Calculated properties

Compound & Symmetry & Case & Theory & Remark & Substitution energy [eV] \\
\hline
TiPtO$_{4}$ & I4$_{1}$md & F at the O position (next to 2 Pt and 1 Ti), sublattice concentration 1/24 & SevenNet-0 (machine-learned potential) & - & -0.94 \\
HgZn$_{2}$S$_{3}$ & P2$_{1}$ & Bi at the Hg position, sublattice concentration 1/4 & BEEF-vdW & doubtful: it includes the strain energy of another functional's geometry & 0.52 \\
Pd$_{3}$InSn$_{2}$ & C2/m & Ga at the In position, sublattice concentration 1/6 & r2SCAN & - & 0.08 \\
K$_{3}$SeO$_{4}$F & I4/mcm & Br at the F position, sublattice concentration 1/4 & SevenNet-0 (machine-learned potential) & - & 1.95 \\
YRh$_{3}$B$_{2}$ & P6/mmm & Cl at the B position, sublattice concentration 1/12 & PET-OMat-S (machine-learned potential) & - & 1.73 \\
Cs$_{2}$KMoF$_{6}$ & Fm$\bar{3}$m & Ra at the Cs position, sublattice concentration 1/6 & HSE06 & doubtful: the cell's symmetry or starting geometry may have kept it from a lower structure & 1.31 \\
In$_{6}$AsSb$_{5}$ & P1 & Cd at the In position (site 3 of 6), sublattice concentration 1/18 & r²SCAN+SOC & doubtful: it includes the strain energy of another functional's geometry & 0.60 \\
AgCu & P4mm & Li at the Ag position (site 2 of 5), sublattice concentration 1/20 & r²SCAN+SOC & doubtful: it includes the strain energy of another functional's geometry & -0.39 \\
RaSrHfSnO$_{6}$ & F$\bar{4}$3m & La at the Ra position, sublattice concentration 1/4 & PBEsol & doubtful: the cell's symmetry or starting geometry may have kept it from a lower structure & 0.81 \\
Lu2Ru2O7 & Fd-3m & Pb substituting for Ru, 1 in 8 & PBEsol & doubtful & 0.65 \\
Ca$_{3}$Pt$_{8}$In & Cm & Sc at the Ca position (next to 4 Ca and 12 Pt), sublattice concentration 1/9 & r2SCAN & - & 0.25 \\
HfNbTe$_{4}$ & P$\bar{3}$m1 & Ta at the Nb position, sublattice concentration 1/4 & rMS-RPBEl & doubtful: it includes the strain energy of another functional's geometry & 0.35 \\